an isolated pair of neutral He and Rh atoms, lowest electronic state found, head-on collision, by centre-of-mass energy / scalar-relativistic PBE0 (remark: not checked against measurements) / internuclear separation at closest approach for E = 1 eV 1.508 Å / internuclear separation at closest approach for E = 3 eV 1.296 Å / internuclear separation at closest approach for E = 10 eV 1.068 Å / internuclear separation at closest approach for E = 30 eV 0.853 Å / internuclear separation at closest approach for E = 100 eV 0.622 Å / internuclear separation at closest approach for E = 300 eV 0.4404 Å
gas-phase dissociative ionization e⁻ + RuMe(CO) → RuMe⁺ + CO + 2 e⁻ / PBE0-D3(BJ)//ωB97X-D3(BJ) (remark: not checked against measurements; a ground state's spin is unsure) / thermochemical threshold E<sub>th</sub>(0 K) 9.63 eV
cubic BP, Be at the B position (Be<sub>B</sub>), net charge -1 per defect, number density 1 x 10^20/cm^3, scattering by free charge carriers excluded / PBEsol (partly with r2SCAN force constants) + T-matrix and Boltzmann transport (remark: the same calculation in r2SCAN missed its lab check on dopants that give free carriers) / lattice contribution to thermal conductivity at room temperature including boundary scattering with L<sub>b</sub> = 20 nm 30.0 W/mK / lattice contribution to thermal conductivity at room temperature including boundary scattering with L<sub>b</sub> = 100 nm 80.3 W/mK / lattice contribution to thermal conductivity at room temperature including boundary scattering with L<sub>b</sub> = 1000 nm 188 W/mK
sinoite (Si<sub>2</sub>N<sub>2</sub>O), vacancy-H pair (V<sub>Si</sub>–H<sub>i</sub>), charge -3, atom: Si with 3 N at 1.62 to 1.78 Å and 1 O at 1.67 Å, 2.9 Å from the defect / HSE06 ΔSCF on r2SCAN geometries (remark: such values missed their lab check; the frozen core may make Si's shifts 10 to 20% too large) / binding-energy shift of the Si 2p photoemission peak from its position in the defect-free material -2.90 eV